{"formula": "Al16 Rh7 Zr6", "sg": "Fm3̄m", "xc": "DFT-r2SCAN", "density [g/cm³]": 6.11, "energy above competing phases [meV/atom]": -17, "cohesive energy [eV/atom]": 5.37, "states at Fermi level [per eV per atom]": 0.46}
{"formula": "Co6 Ge8 H1 Nd2 Ni6", "sg": "P3m1", "case": "without spin polarization", "xc": "DFT-r2SCAN", "density [g/cm³]": 8.70, "states at Fermi level [per eV per atom]": 0.669}
{"formula": "O5 Ta1 V1", "sg": "C2/c", "xc": "r²SCAN+U", "density [g/cm³]": 5.17, "energy above competing phases [meV/atom]": 31}
{"formula": "Ga2 K1 Na1 O4", "sg": "I4̄", "xc": "DFT-r2SCAN", "density [g/cm³]": 3.94, "energy above competing phases [meV/atom]": 31, "cohesive energy [eV/atom]": 4.39}
{"formula": "CoHg8As7P8", "sg": "P1", "xc": "r²SCAN+rVV10", "density [g/cm³]": 7.26, "energy above competing phases [meV/atom]": 184, "cohesive energy [eV/atom]": 2.43}
{"formula": "C1 Mo1 V3", "sg": "C2/m", "xc": "DFT-PBEsol", "density [g/cm³]": 7.16, "energy above competing phases [meV/atom]": 69, "states at Fermi level [per eV per atom]": 0.55}
{"formula": "F7 Pa1 Rb2", "sg": "C2/c", "xc": "DFT-r2SCAN", "density [g/cm³]": 5.34, "energy above competing phases [meV/atom]": -20, "cohesive energy [eV/atom]": 5.14}
{"formula": "Ca1 In1 Ir1", "sg": "Pnma", "xc": "DFT-r2SCAN", "density [g/cm³]": 8.82, "energy above competing phases [meV/atom]": 42, "cohesive energy [eV/atom]": 4.39, "states at Fermi level [per eV per atom]": 0.45}